Computed values

formula; space group; case; method; remark; result
m-hafnia; -; N atom occupying an O lattice site paired with a N atom occupying an O lattice site, at O sites with 3 Hf neighbors (average 2.08 Å) and 3 Hf neighbors (average 2.08 Å), spin moment 2 μB in the +2 charge state and 1 μB in the +1 charge state; r2SCAN; "the spin is unsure; the host also self-traps holes; such energies were too low in their lab check"; "E_em for hole capture at q = +1 (vertical, if radiative) 0.62 eV; vertical absorption energy for exciting a valence band electron to the defect at charge +2 2.94 eV"
magnesium oxide; -; Zn atom occupying a Mg lattice site, μ_tot(q = +1) = 1 μB, μ_tot(q = 0) = 0 μB; r2SCAN; "one charge would lose its carrier to a band; such energies were too low in their lab check"; "vertical PL energy, conduction band electron captured by the defect at q = +1 5.26 eV; vertical absorption energy for exciting a valence band electron to the defect at charge +1 0.43 eV"
4H-silicon carbide; -; missing Si atom paired with H in an interstitial position, Si(k) site, total magnetization 1 μ_B (q = -2) and 0 μ_B (q = -3); HSE06; such energies were too low in their lab check; "vertical PL energy, conduction band electron captured by the defect at q = -2 0.13 eV; vertical photoionisation energy for electron release from charge state -3 0.90 eV; E_em for hole capture at q = -3 (vertical, if radiative) 2.24 eV; vertical absorption energy for exciting a valence band electron to the defect at charge -2 3.01 eV"
carbon; Fd-3m, cubic; substitutional Cd dopant, μ_tot(q = +1) = 3 μB, μ_tot(q = 0) = 2 μB; r2SCAN; such energies were too low in their lab check; "vertical PL energy, conduction band electron captured by the defect at q = +1 3.08 eV; vertical photoionisation energy for electron release from charge state 0 3.29 eV; E_em for hole capture at q = 0 (vertical, if radiative) 1.07 eV; vertical absorption energy for exciting a valence band electron to the defect at charge +1 1.28 eV"
corundum (aluminum oxide); -; N atom occupying an O lattice site, μ_tot(q = +4) = 1 μB, μ_tot(q = +3) = 0 μB; HSE06; "it has rearranged away from the named sites; the same atoms are lower as another defect; an unsure charge correction; such energies were too low in their lab check"; "vertical PL energy, conduction band electron captured by the defect at q = +4 6.04 eV; vertical absorption energy for exciting a valence band electron to the defect at charge +4 2.07 eV"
baddeleyite (zirconium dioxide); -; As atom occupying a Zr lattice site, μ_tot(q = -2) = 1 μB, μ_tot(q = -3) = 0 μB; HSE06; "one charge is never the lowest (negative U); the same atoms are lower as another defect; the host also self-traps holes; such energies were too low in their lab check"; E_em for hole capture at q = -3 (vertical, if radiative) 3.70 eV
diamond cubic Si; Fd-3m; N on Si's site next to interstitial Ni, net spin 1 μB at charge 0 and 0 μB at charge -1; HISS; such values missed their lab check; "vertical PL energy, conduction band electron captured by the defect at q = 0 0.60 eV; vertical photoionisation energy for electron release from charge state -1 0.91 eV; E_em for hole capture at q = -1 (vertical, if radiative) 0.52 eV; vertical absorption energy for exciting a valence band electron to the defect at charge 0 0.82 eV"
tetragonal germania; -; N atom occupying an O lattice site, N↑ − N↓ equivalent to 0 μB at q = +5 and 1 μB at q = +4, higher-lying local minimum at q = +5; DD-r2SCAN; "it has rearranged away from the named sites; the same atoms are lower as another defect; an unsure charge correction; such values missed their lab check"; "vertical PL energy, conduction band electron captured by the defect at q = +5 2.78 eV; vertical absorption energy for exciting a valence band electron to the defect at charge +5 2.22 eV"
gallium nitride; -; Mn atom occupying a Ga lattice site paired with a S atom occupying a N lattice site, N↑ − N↓ equivalent to 4 μB at q = +1 and 5 μB at q = 0, higher-lying local minimum at q = +1; HSE06; such energies were too low in their lab check; "vertical PL energy, conduction band electron captured by the defect at q = +1 1.30 eV; vertical photoionisation energy for electron release from charge state 0 2.70 eV; E_em for hole capture at q = 0 (vertical, if radiative) 0.51 eV; vertical absorption energy for exciting a valence band electron to the defect at charge +1 1.91 eV"
α-quartz silica; P3221, trigonal; F atom occupying an O lattice site paired with a Hf atom occupying a Si lattice site, N↑ − N↓ equivalent to 0 μB at q = +1 and 1 μB at q = 0, higher-lying local minimum at q = +1; DD-r2SCAN; "it has rearranged away from the named sites; one charge is never the lowest (negative U); such values missed their lab check"; "vertical PL energy, conduction band electron captured by the defect at q = +1 0.93 eV; vertical photoionisation energy for electron release from charge state 0 7.44 eV; E_em for hole capture at q = 0 (vertical, if radiative) 3.14 eV; vertical absorption energy for exciting a valence band electron to the defect at charge +1 9.65 eV"
anatase TiO2; I41/amd; Ni on Ti's site, net spin 1 μB at charge -1 and 2 μB at charge -2; HISS; "a lower electronic state was found; the host also self-traps holes; such values missed their lab check"; "E_em for hole capture at q = -2 (vertical, if radiative) 0.47 eV; vertical absorption energy for exciting a valence band electron to the defect at charge -1 3.22 eV"
wurtzite AlN; P63mc; Ti on Al's site next to interstitial H, net spin 0 μB at charge +2 and 1 μB at charge +1, in a metastable form at charge +1; HISS; "one charge is never the lowest (negative U); the pair isn't bound at some charges; such values missed their lab check"; "vertical PL energy, conduction band electron captured by the defect at q = +2 2.48 eV; vertical photoionisation energy for electron release from charge state +1 4.41 eV; E_em for hole capture at q = +1 (vertical, if radiative) 2.21 eV; vertical absorption energy for exciting a valence band electron to the defect at charge +2 4.14 eV"